compound; symmetry; theory; states at the Fermi level per eV per atom of its element (Ce 5d); states at the Fermi level per eV per atom of its element (Ce 4f); states at the Fermi level per eV per atom of its element (Si 3p)
Ce2MgSi2; P4/mbm; r²SCAN; 0.49; 0.91; 0.094